Simulation summary

| Crystal | Case | Theory | Remark | Mean energy of the lowest Zr d level in the conduction band (above the valence band edge) [eV] | Bottom of the lowest Zr d level in the conduction band (above the valence band edge) [eV] | Top of the lowest Zr d level in the conduction band (above the valence band edge) [eV] | Filling of the lowest Zr d level in the conduction band [%] | Share on Zr of the lowest Zr d level in the conduction band [%] |
|---|---|---|---|---|---|---|---|---|
| ZnO (P63mc) with Zr on 6.25% of the Zn sites (2.6×10²¹ cm⁻³) | periodic array of neutral dopants, at the undoped r2SCAN lattice, no spin-orbit coupling | TASK on r2SCAN geometries | not checked against measurements | 4.46 | 4.26 | 4.49 | 0.0 | 69 |